crystal & space group & case & method & result \\
\hline
Nb$_{3}$S$_{5}$(01$\bar{1}$) & No. 1 & Nb termination above 5 S and, on the other side, 5 S termination above 5 Nb, 5 S and Nb & r2SCAN & surface energy averaged over both terminations 0.75 J m⁻²; half the trace of the mean surface stress tensor (tensile positive) -0.5 N/m \\
Ge$_{4}$Zr$_{5}$(001) & No. 92 & half a layer of Zr termination above Zr and Ge & r2SCAN & surface energy averaged over both terminations 1.82 J m⁻²; half the trace of the mean surface stress tensor (tensile positive) 1.7 N/m \\
CoF$_{6}$NaRb$_{2}$(110) & No. 71 & NaCoF$_{4}$ termination above F and, on the other side, F termination above 2 Rb & r2SCAN+U & surface energy averaged over both terminations 0.48 J m⁻²; energy of occupied surface states above the valence band maximum 0.54 eV; half the trace of the mean surface stress tensor (tensile positive) 0.6 N/m \\
half-Heusler NiSnTh(100) & - & ThSn termination above Ni and, on the other side, Ni termination above ThSn & r2SCAN & surface energy averaged over both terminations 1.32 J m⁻²; half the trace of the mean surface stress tensor (tensile positive) 0.2 N/m \\
Al$_{2}$Ca$_{5}$In(101) & No. 140 & Ca termination above In and, on the other side, Al termination above Ca and Ca & r2SCAN & surface energy averaged over both terminations 0.75 J m⁻²; half the trace of the mean surface stress tensor (tensile positive) 0.0 N/m \\
AgSc$_{3}$Zn$_{2}$(100) & No. 123 & 3 Sc termination above AgZn$_{2}$ and, on the other side, AgZn$_{2}$ termination above 3 Sc & r2SCAN & surface energy averaged over both terminations 1.57 J m⁻²; half the trace of the mean surface stress tensor (tensile positive) 1.3 N/m \\
Al$_{2}$Mo$_{5}$W(100) & No. 115 & half a layer of Mo termination above WMoAl and, on the other side, half a layer of Mo termination above Mo$_{2}$Al & r2SCAN & surface energy averaged over both terminations 2.99 J m⁻²; half the trace of the mean surface stress tensor (tensile positive) 2.3 N/m \\
Sn$_{2}$Te$_{3}$(102) & No. 62 & Te termination above Sn and, on the other side, Sn termination above 2 Te & r2SCAN+rVV10 & surface energy averaged over both terminations 0.27 J m⁻²; half the trace of the mean surface stress tensor (tensile positive) 0.1 N/m \\
Hg$_{4}$Se$_{3}$Te(100) & No. 31 & Hg$_{2}$TeSe termination above Hg$_{2}$Se$_{2}$ and, on the other side, Hg$_{2}$Se$_{2}$ termination above Hg$_{2}$TeSe & r2SCAN+rVV10 & surface energy averaged over both terminations 0.24 J m⁻²; half the trace of the mean surface stress tensor (tensile positive) 0.2 N/m \\
Hg$_{3}$S$_{2}$Te(001) & No. 9 & 2 Hg termination above Hg and, on the other side, TeS$_{2}$ termination above Hg & r2SCAN+rVV10 & surface energy averaged over both terminations 0.52 J m⁻²; half the trace of the mean surface stress tensor (tensile positive) 0.4 N/m \\
O$_{8}$Sr$_{6}$Zr(100) & No. 225 & O termination above Sr$_{4}$O$_{2}$ and, on the other side, Sr$_{2}$ZrO$_{4}$ termination above O & r2SCAN & surface energy averaged over both terminations 0.66 J m⁻²; energy of occupied surface states above the valence band maximum 0.41 eV; onset of empty surface states below the bulk CB edge 0.88 eV; half the trace of the mean surface stress tensor (tensile positive) 1.1 N/m \\
La4Co3MnO12 & P-1 & (001) surface, ending in 2 O over CoMn and, on the other side, ending in O over La2O & r2SCAN & surface energy averaged over both terminations 1.48 J m⁻²; half the trace of the mean surface stress tensor (tensile positive) 2.1 N/m \\